cubic LaAgO3 in Pm-3m was studied in r2SCAN+rVV10, where its formation enthalpy equals -1.83 eV per atom. Within LDA, tetragonal V4Mo3Ir in P4/mmm is found to have a formation enthalpy of -0.21 eV per atom. Within PET-OMat-S (machine-learned potential), monoclinic Sn2Cd4Se3Te3 in Cm is found to have a formation enthalpy of -0.38 eV per atom. LiAg2SbSe4 in P-42m was studied in HSE06, where its formation enthalpy equals -0.36 eV per atom. triclinic Hf3Au3Zn3Al2Ga in P-1 was studied in HSE06, where its formation enthalpy equals -0.39 eV per atom. triclinic Na2MgZrSeS3 in P1 was studied in HSE06, where its formation enthalpy equals -1.55 eV per atom. orthorhombic MgRuCuZn in Pmmm was studied in RPA@r2SCAN, where its formation enthalpy equals -0.10 eV per atom. Within AM05, tetragonal Au4Zn2Al in I4/mmm (remark: doubtful: it relaxed to a cell whose proportions differ from the given one's by over 8%) is found to have a formation enthalpy of -0.21 eV per atom. hexagonal BaSi4O9 in P-6c2 was studied in LAK (remark: doubtful: it includes the strain energy of another functional's geometry), where its formation enthalpy equals -3.13 eV per atom. Within r2SCAN+rVV10, tetragonal Au5GaP in P4/mmm is found to have a formation enthalpy of 0.11 eV per atom. hexagonal CsIrS2 in P6_3/mmc was studied in RPA@r2SCAN, where its formation enthalpy equals -0.87 eV per atom. tetragonal SrSc2TiO6 in P4/mmm was studied in r²SCAN, where its formation enthalpy equals -2.77 eV per atom. Cu9Zn2 in C2/m was studied in PBEsol, where its formation enthalpy equals -0.05 eV per atom. cubic Sr2NiO4 in Fd-3m was studied in optB88-vdW (remark: doubtful: it includes the strain energy of another functional's geometry), where its formation enthalpy equals -1.92 eV per atom. Within r²SCAN, monoclinic FeVO4 in C2/m (remark: not the ground state) is found to have a formation enthalpy of -2.11 eV per atom. Experiment gives FeVO4 (P-1) a formation enthalpy of -277.72 kcal/mol (298 K). Within PBEsol, tetragonal TaRhAuZn in I-4m2 is found to have a formation enthalpy of -0.23 eV per atom. Cu2InBSe4 in Ama2 was studied in r²SCAN, where its formation enthalpy equals -0.31 eV per atom. HfCuSi in P63/mmc was studied in r²SCAN, where its formation enthalpy equals -0.58 eV per atom. rhombohedral Li5Ge in R32 was studied in PBEsol, where its formation enthalpy equals -0.22 eV per atom. Within r²SCAN, cubic VMnFeIn in F-43m (remark: doubtful) is found to have a formation enthalpy of -0.03 eV per atom. Within MACE-MPA-0 (machine-learned potential), rhombohedral CO2 in R-3c (remark: doubtful: it includes the strain energy of another functional's geometry) is found to have a formation enthalpy of -1.48 eV per atom. orthorhombic V6Cr5Al in Immm was studied in PBEsol, where its formation enthalpy equals -0.10 eV per atom. Within PET-MAD-S 1.6 (machine-learned potential), cubic CaAs in Fm-3m is found to have a formation enthalpy of -0.93 eV per atom. Within HSE06, monoclinic Nb2P3 in C2/m is found to have a formation enthalpy of -0.70 eV per atom. Within rVV10, triclinic C14H14I2N2OZn in P-1 is found to have a formation enthalpy of -0.22 eV per atom. Within LDA, orthorhombic TaNb in Pmm2 (remark: doubtful: it includes the strain energy of another functional's geometry) is found to have a formation enthalpy of 0.00 eV per atom. Within SevenNet-l3i5 (machine-learned potential), VS2 in R3m (remark: doubtful: it includes the strain energy of another functional's geometry) is found to have a formation enthalpy of -0.84 eV per atom. monoclinic La6HfSc2 in C2/m (C2/m order with 67% unlike pairs) was studied in SevenNet-0 (machine-learned potential), where its formation enthalpy equals 0.11 eV per atom. Cr4Cd2CAs in P-3m1 was studied in r²SCAN (remark: not the ground state; doubtful), where its formation enthalpy equals 0.42 eV per atom. tetragonal Rb2CuCl3 in I4/mmm was studied in HSE06, where its formation enthalpy equals -1.42 eV per atom. tetragonal AgAlGeSe4 in I-4 was studied in PET-OMAD-S (machine-learned potential), where its formation enthalpy equals -0.44 eV per atom. Within PBEsol, orthorhombic PbGd2NiO5 in Immm is found to have a formation enthalpy of -2.30 eV per atom.